DFT results

Formula  Case  Method  Remark  Result
V_O + Cl near the interface of o-Hf0.5Zr0.5O2(100) on amorphous Al2O3  0.0 Å into the a-Al2O3 from interface 1  TASK  one site in one model; one charge is only metastable; the same calculation in HSE06 missed its lab check  Et − EV (-2/-3, o-Hf0.5Zr0.5O2) 5.60 eV
O vacancy near the interface of orthorhombic Hf0.5Zr0.5O2(100) on amorphous SiO2  in o-Hf0.5Zr0.5O2, 1.8 Å away from interface 1  HISS  one site in one model; a metastable level in HSE06; the same calculation in HSE06 missed its lab check  Et − EV (+1/0, o-Hf0.5Zr0.5O2) 4.67 eV; Et − EV (0/-1, o-Hf0.5Zr0.5O2) 5.96 eV; Et − EV (-1/-2, o-Hf0.5Zr0.5O2) 5.87 eV